Computed values

[HSE06] Rh₅Ge₃, film with its surfaces parallel to the (100) planes, ~14 Å thick, outermost Rh replaced by Pd: work function Φ = 4.5 eV
[PBEsol] orthorhombic CoZrGe (space group Pnma, No. 62), (001) surface plane, 3.6 Å thick film: work function Φ = 3.7 eV
[LDA] tetragonal AlZn₃Ca (space group I4mm, No. 107), (100) surface plane, 8.3 Å thick film: work function Φ = 4.0 eV
[HISS] Heusler InPd₂Sc, (110) surface plane, 6.9 Å thick film: work function Φ = 4.2 eV
[HSE06] orthorhombic Ga₂Ta₄C (space group Pbam, No. 55), (100) surface plane, 3.6 Å thick film: work function Φ = 4.1 eV
[HSE06] Sr2Pt3Zn6, (10-10) film, about 13 Å thick (on the ordered crystal's own axes), with Ag for the outermost Pt: work function Φ = 3.3 eV
[r²SCAN] monoclinic Ni₅Ir (space group Cm, No. 8), (010) surface plane, 3.8 Å thick film (remark: doubtful: the cell isn't fully relaxed): work function Φ = 4.5 eV
[HSE12+SOC] rhombohedral Al₄Rh₃ (space group R-3m, No. 166), (0001) surface plane, 20.2 Å thick film: work function Φ = 4.5 eV
[PBEsol] tetragonal AuRhNb (space group I4mm, No. 107), (110) surface plane, 9.5 Å thick film: work function Φ = 4.9 eV
[r2SCAN+D3(BJ)] cubic RhLaBa₂O₆ (space group Fm-3m, No. 225), (110) surface plane, 12.0 Å thick film: work function Φ = 3.9 eV
[r²SCAN] Ir₂Y₅, film with its surfaces parallel to the (001) planes, ~7 Å thick, outermost Ir replaced by Cu: work function Φ = 3.2 eV
[HSE06] monoclinic Rh₂CrTe₄ (space group C2/m, No. 12), (001) surface plane, 17.8 Å thick film (remark: doubtful): work function Φ = 5.0 eV
[r2SCAN+SOC] Ba2SrMg (space group P4/mmm), (110) surface, 12.2 Å film: work function Φ = 2.5 eV
[vdW-DF3-opt2] orthorhombic Au₂NiLa (space group Cmcm, No. 63), (110) surface plane, 11.5 Å thick film: work function Φ = 4.6 eV
[r2SCAN-L] tetragonal ZnSc₂Mg (space group P4mm, No. 99), (110) surface plane, 4.4 Å thick film: work function Φ = 3.2 eV
[r²SCAN] tetragonal SnVTi₂ (space group P4/mmm, No. 123), (110) surface plane, 11.7 Å thick film: work function Φ = 4.5 eV